Simulation summary

[DFT (r2SCAN)] monoclinic HZO (HfZrO4) (space group Pc, No. 7), Be hopping between interstitial positions, an ordered alloy, path: the lowest for long-range travel along one line, charge +2 (remark: not checked against measurements): migration barrier = 0.96 eV
[DFT (LDA)] PtS2 on GaS (antiparallel heterobilayer, AbbA BaC stacking), sites lettered from the bottom, anions in capitals, strained to a common lattice (remark: not checked against measurements): valence band maximum relative to the vacuum above = -6.142 eV, conduction band minimum relative to the vacuum above = -4.747 eV
[ωB97M-V//ωB97X-D3(BJ)] gaseous Hf(NMe2)2(OH), name: bis(dimethylamido)(hydroxo)hafnium: Hf 5d share of the orbital emptied by vertical ionization = 58 %, Hf 6s share of the orbital emptied by vertical ionization = 37 %, root-mean-square radius of the orbital emptied by vertical ionization = 1.8 Å
[PW6B95-D3(BJ)//ωB97X-D3(BJ)] an intermediate of the gas-phase oxygen transfer CoCp(CO) + N2O → CoOCp(CO) + N2, triplet, with both the old and the new bonds (remark: not checked against measurements): enthalpy at 298 K relative to the separated reactants = 55.1 kJ/mol
[HSE06 ΔSCF on r²SCAN geometries] A-type lanthana, Zn-for-La substitution, charge -1, atom: O with 1 Zn at 2.14 Å and 4 La at 2.32 to 3.22 Å, 2.1 Å from the defect (remark: such values missed their lab check): core-level O 1s binding-energy shift (relative to the same site in the perfect crystal) = 0.00 eV, core-level O 1s binding-energy shift (relative to the mean over O's sites in the perfect crystal) = 0.14 eV
[r²SCAN+rVV10] V_O near the m-HfO2(001)/a-SiO2 interface, 2.2 Å into the amorphous SiO2 from interface 1, total charge 0, reaction: among the atoms of Si-Si + a free H atom, a step that breaks Si-Si and Si-O and forms Si-H (remark: one path at one site in one model; a more direct path may be much lower; not checked against measurements): energy of the transition state relative to the neutral site alone and a free H atom = -0.10 eV
[ωB97M-V//r²SCAN+rVV10] a-Si3N4 with an areal density of 4.3 per nm² for NH2 and 4.3 per nm² for NH, reaction [C5H9O2]* + Hf(NMe2)4 → NMe2* + [C5H9O2]Hf(NMe2)3 (Hf(NMe2)4 = tetrakis(dimethylamido)hafnium) at a full inhibitor layer of pivalic acid (bound by tBuCOOH + NH2* → C5H9O2* + NH3; 3.4 per nm²), less one molecule per cell,, 1.16 nm² cell (remark: not checked against measurements; from a constrained structure, not a true saddle; its edge-sharing tetrahedra may be unusually reactive; one patch of a glass that a learned potential made; the slab has a lower form): transition-state energy (relative to the separated reactants) = 2.69 eV, activation barrier (from the adsorbed state) = 3.53 eV
[r²SCAN+rVV10] HCl/m-HfO2(-111) at a coverage of 3.1 HCl per nm², starting from the clean surface, reaction HCl(g) → HCl(surface, split or whole), 1.31 nm² cell (remark: not checked against measurements; a rebuilt layer, which a real surface needn't reach): mean reaction energy (from zero up to this coverage) = -2.00 eV, mean reaction energy (from 1.5 per nm² up to this coverage) = -1.80 eV
[rev-vdW-DF2//r²SCAN+rVV10] clean molybdenum (110) surface, inhibitor layer of butyltrihydroxysilane (bound by Si(nBu)(OH)3 → SiC4H11O3* + ½ H2), 1.54 nm² cell (remark: r2SCAN+rVV10 missed its lab check on layers' densities and losses; its electronic state is in doubt): saturation coverage (until sites run out or further molecules gain over 1.7 eV less than the first) = 5.2 molecules per nm²
[r²SCAN+rVV10//rev-vdW-DF2] reaction Ru(EtCp)(dmpd)* → Ru(cyclo[C(CH2CH3)CCHCHCH])(dmpd)* + H* on Ru(10-15), dmpd: 2,4-dimethylpentadienyl (remark: the same calculation in rev-vdW-DF2 missed its lab check; the barrier may be far too high, as the path may not begin at the reactant's lowest pose): activation barrier from the adsorbed reactant = 1.09 eV, energy of the transition state relative to the gas-phase reactant = -3.61 eV
[rev-vdW-DF2] a 3-atom Ir cluster on Si(100)-(2×1), with one NH2 and one H on each dimer, and every NH2 on the same side of the row, lowest form found, including any reaction with the surface (remark: the same calculation in r2SCAN+rVV10 missed its lab check; an atom lies within the surface; may include a change of the surface itself; it reacts with the surface, and a lower structure may well be missing): binding energy per atom against isolated adatoms (positive if bound) = 0.53 eV
[scalar-relativistic ωB97M-V] isolated system of one neutral arsenic atom and one neutral tin atom, lowest electronic state found, head-on collision, by centre-of-mass energy (remark: not checked against measurements): distance of closest approach (at 1000 eV) = 0.656 Å, distance of closest approach (at 3000 eV) = 0.4663 Å
[PBEsol + non-self-consistent spin-orbit coupling on rescaled r²SCAN geometries] orthorhombic platinum silicide (PtSi) (space group Pnma, No. 62), isolated 1.19 nm thick (001) slab, 16 atomic layers, both faces Si-terminated and cut 0.66 Å above the next Pt layer, 300 K, current along [010] (remark: not checked against measurements): ballistic conductance per width = 7.12 G₀/nm, ballistic conductance per cross-sectional area = 0.465 ×10¹⁵ S/m², ratio to the bulk's ballistic conductance per area = 1.14, ratio to the bulk's conductivity (at the same constant relaxation time) = 0.996
[DFT (PBEsol)] polar orthorhombic (Pca21) Hf0.5Zr0.5O2 with Fe on 6.25% of the cation sites and compensating vacancies on 1.56% of the O sites, stress-free, one quasi-random Hf15Zr15Fe2O63 cell, uniform polarization reversal with oxygen crossing the cation planes, through Pbcm (remark: the same calculation in r2SCAN+rVV10 missed its lab check; real films switch at far lower fields): intrinsic coercive field from the path's steepest slope (forward) = 14.5 MV/cm, intrinsic coercive field from the path's steepest slope (backward) = 14.5 MV/cm
[HSE06 on r²SCAN+rVV10 geometries] a 3-layer stack of H-MoTe2 in AbA BcB CaC stacking, sites lettered from the bottom, anions in capitals (remark: not checked against measurements): share of the conduction band minimum on layer 2 from the bottom = 46 %, share of the conduction band minimum on layer 3 from the bottom = 15 %
[r²SCAN-D4//ωB97X-D3(BJ)] gas-phase reaction e + SiCl2(OH2) → SiCl(OH2) + Cl⁺ + 2e (remark: not checked against measurements): thermochemical threshold energy at 0 K = 17.45 eV
[hybrid DFT (HSE06)] Si dangling bond (backed by three Si) with added OH near the interface of HfO2 on Si(001), 0.6 Å into the Si from interface 1, the upper (001) face of Si against HfO2 (remark: one site in one model): net spin moment (charge state 0) = 0.00 μB
[hybrid DFT (HSE06)] AlN in the wurtzite structure with 25% Mg and 25% Zr cation substitution in the form of all-dopant cation columns along the c direction, stress-free, Al24Mg12Zr12N48 cell (remark: the same calculation in r2SCAN+rVV10 missed its lab check): electromechanical coupling kt² = 20.5 %
[harmonic transition-state theory on RPBE//rev-vdW-DF2] surface reaction CH2NH2_ads → CH2NH_ads + H_ads on single-crystal Cu(111): log10 of the forward rate constant in s⁻¹ (200 °C) = 7.3, log10 of the forward rate constant in s⁻¹ (300 °C) = 8.7, log10 of the forward rate constant in s⁻¹ (400 °C) = 9.6, log10 of the backward rate constant in s⁻¹ (300 °C, per site at unit coverages) = 6.9
[DFT (PBEsol)] asymmetric 35.4° grain boundary (1 -4 1)/(-11 -4 5) (Σ27) in bcc Ta (remark: not checked against measurements): grain boundary energy = 1.4 J/m²
[HSE06 on r²SCAN geometries] cubic aluminum antimonide (AlSb) (space group F-43m, No. 216), (111) nanotwin three interplanar spacings thick, both faces together (remark: not checked against measurements): fault energy = 24.8 mJ/m²
[r²SCAN+rVV10] clean TiN(100) slab, As atom (bonded to 3 H, and to Ti of the surface) of intact adsorbed AsH3, coverage 0.86 per nm²: bond length As-H = 1.51 Å, bond length As-Ti (to the surface) = 2.76 Å, height above the adsorbate-free surface's top heavy atom = 2.7 Å
[hybrid DFT (HSE06)] monoclinic zirconium dioxide, Rh-for-Zr substitution, net spin 2 μB at charge +1 and 1 μB at charge 0 (remark: such values missed their lab check): relaxation energy (charge +1, from the geometry of charge 0) = 0.77 eV, Huang Rhys factor (charge +1, from the geometry of charge 0) = 18, effective phonon energy (charge +1, along the +1/0 configuration coordinate) = 34 meV, relaxation energy (charge 0, from the geometry of charge +1) = 0.89 eV, Huang Rhys factor (charge 0, from the geometry of charge +1) = 21, effective phonon energy (charge 0, along the +1/0 configuration coordinate) = 35 meV
[harmonic transition-state theory on RPBE//rev-vdW-DF2] decomposition of chemisorbed or physisorbed CH3C(CH)OH to surface-bound CH3C(CH)O and H on Al/Co-terminated CoAl(110): log10 of the forward rate constant in s⁻¹ (200 °C) = 9.7, log10 of the forward rate constant in s⁻¹ (300 °C) = 10.3, log10 of the forward rate constant in s⁻¹ (400 °C) = 10.7, log10 of the backward rate constant in s⁻¹ (300 °C, per site at unit coverages) = 2.3
[harmonic transition-state theory on RPBE//rev-vdW-DF2] reaction Ni(tmeda)Cl2* + BH2* → Ni(tmeda)Cl* + BH2Cl* on Ni(111), tmeda: tetramethylethylenediamine (remark: the path may rise further; the barrier may be far too high, as the path may not begin at the reactant's lowest pose; only an estimate, as no saddle converged): log10 of the forward rate constant in s⁻¹ (200 °C, per site at unit coverages) = 9.7, log10 of the forward rate constant in s⁻¹ (300 °C, per site at unit coverages) = 10.1, log10 of the forward rate constant in s⁻¹ (400 °C, per site at unit coverages) = 10.4, log10 of the backward rate constant in s⁻¹ (300 °C, per site at unit coverages) = 4.8
[transition-state theory on HSE06-D3(BJ)//r²SCAN+rVV10] amorphous SiO2 with 4.1 OH per nm², reaction O-H* + SiCl4 → O-SiCl3* + HCl, 1.45 nm² cell, gas at 10 Pa (remark: r2SCAN+rVV10 missed its lab check on sticking probabilities; one patch of a glass that a learned potential made; the adsorbed and transition states count from slightly different forms of the surface; the slab has a lower form): log10 of the net rate per site in s⁻¹, ignoring competing reactions (150 °C) = -6.9, log10 of the net rate per site in s⁻¹, ignoring competing reactions (250 °C) = -5.7, log10 of the net rate per site in s⁻¹, ignoring competing reactions (350 °C) = -4.9, log10 of the net rate per site in s⁻¹, ignoring competing reactions (450 °C) = -4.2
[LAK on r²SCAN geometries] a-InGaZnO (In:Ga:Zn = 3:1:1), O atom (neighbours Zn at 1.95 Å (which has 4 O), In at 2.14 Å (5 O), In at 2.17 Å (5 O), In at 2.33 Å (6 O); 2.84 Å from the defect) at an O vacancy (charge +1; the missing O was bonded to 3 In and 1 Zn; nearest metals In at 2.1 Å, In at 2.3 Å, Zn at 2.6 Å, In at 2.7 Å and Zn at 2.9 Å) (remark: not checked against measurements; a learned potential made the glass; it may ionize in a larger cell; this form is never the stable one in HSE06): isotropic ¹⁷O hyperfine coupling = -113 MHz, principal ¹⁷O hyperfine value (smallest in size) = -105 MHz, principal ¹⁷O hyperfine value (middle in size) = -105 MHz, principal ¹⁷O hyperfine value (largest in size) = -129 MHz
[scalar-relativistic LDA] isolated system of one neutral cesium atom and one neutral lead atom, lowest electronic state found, head-on collision, by centre-of-mass energy (remark: not checked against measurements): distance of closest approach (at 300 eV) = 1.059 Å, distance of closest approach (at 1000 eV) = 0.792 Å, distance of closest approach (at 3000 eV) = 0.580 Å
[r²SCAN on r²SCAN+rVV10 geometries] NH2/NH3-terminated AlN(0001) (3:1, one adsorbate on each top Al atom), Cl atom (bonded to Al; accepting an H bond from N) of intact adsorbed AlMe2Cl, coverage 1.00 per nm² (remark: the slab has an unscreened polarization field): Bader charge of Cl (ground state) = -0.83 e, Bader charge of Cl (with the core hole, counting its charge) = 0.00 e, adsorbate's gain of Bader electrons with the core hole (which overstates the charge transfer) = 0.10
[rev-vdW-DF2//r²SCAN+rVV10] surface-fluorinated rutile-type SnO2(110) with an areal F density of 9.3 nm⁻², reaction Sn* + 4 F* + 4 Hhfac(g) → Sn vacancy + Sn(hfac)4(g) + 4 HF(g) at a top Sn atom (originally bonded to 5 O and 1 F), 1.29 nm² cell (remark: r2SCAN+rVV10 missed its lab check on which materials etch; sensitive to the slab's thickness; the last uptake includes an O atom's return to its site): overall reaction energy per atom removed = 4.65 eV
[ωB97M(2)//PBE0-D3(BJ)] the gas-phase reaction ReCp(CO)2(PMe3) → ReCp(CO)(PMe3) + CO (remark: not checked against measurements; a ground state's spin is unsure): bond dissociation enthalpy at 298 K = 312.4 kJ/mol
[LAK on r²SCAN geometries] amorphous Ga2O3, O atom (bonded to 3 Ga; 3.40 Å from the defect) at an O vacancy holding one H (charge +1; as H on metal; the missing O was bonded to 3 Ga; nearest metals Ga at 1.9 Å, Ga at 2.2 Å, Ga at 2.3 Å, Ga at 3.3 Å and Ga at 3.7 Å) (remark: such values missed their lab check; a learned potential made the glass): quadrupole coupling C_Q of ¹⁷O = 4.61 MHz